Computed values

cotunnite-type ZrO₂ was studied in r2SCAN, where its energy of formation equals -3.72 eV/atom. In the lab, ZrO2 (phase not stated) shows a formation enthalpy of -1086 kJ/mol (298 K, nonstoichiometric compound). The (010) surface of LaY5As6 (C2/m) (18.5 Å film) was studied in r2SCAN, where its surface energy equals 1.48 J/m2. Within rVV10, Sb substituting for Os in OsCl4 (Cmmm) (1 in 6) (remark: doubtful) is found to have a net spin moment of the cell of 2.956 μB. A neutral C-on-Cl antisite defect in NiRbC₂N₂Cl (I4/mmm) (calculated in a cell of 28 atoms) was studied in r2SCAN+rVV10, where its calculated gap between filled and empty levels equals 0.299 eV. Within SCAN, Sn substituting for Al in CoNiCuAl (F-43m) (1 in 8) is found to have a density of states within about 0.4 eV of the Fermi level of 0.722 states/eV per atom. Si incorporated on the Al sublattice (12-fold site) in Al₅PtTi (P4/mmm) (substitution level 1/20) was studied in mBEEF, where its substitution energy equals 0.81 eV. Within optPBE-vdW, Cu3SbS4 (Pmn21) (remark: doubtful: the average over energy may be far from the value at the Fermi level itself, and can even change the other way) is found to have a density of states within about 0.4 eV of the Fermi level of 0.271 states/eV per atom. Within MS0, Ni incorporated on the Fe sublattice in FeB (Cmcm) (substitution level 1/12) is found to have a density of states within about 0.4 eV of the Fermi level of 0.412 states/eV per atom, a spin polarisation near the Fermi level of -27.27 %, a net spin moment of the cell of 18.19 μB and a largest spin moment on one atom of 1.764 μB. Within rMS-RPBEl, S incorporated on the O sublattice (next to 2 Hf and 1 W) in TiWHf₂O₈ (C2) (substitution level 1/24) is found to have a net spin moment of the cell of 5.825 μB. Within AM05, RuTa₂ (P4/mmm) is found to have a density of states within about 0.2 eV of the Fermi level of 0.822 states/eV per atom. Within r2SCAN, SnKH (P2₁/m) is found to have a volume of 27.7 Å³/atom. PdFeSb₄ (001) (P2₁/c) (film 12.8 angstroms in thickness) was studied in LDA, where its work function equals 4.32 eV.